compound; symmetry; case; theory; effective mass of electrons [m_e]
yttrium disulfide; C2/m, #12; -; r²SCAN; 0.44
RbAlAsH; P63mc, #186; -; revTPSS; 0.39
C6H14P4O4Te2; P-1, #2; +2.4% biaxial strain in the (001) plane, other dimensions held; HSE06+D3(BJ); 0.89
Cs3Tl2GaO6; C2/m, #12; -; HLE16; 0.43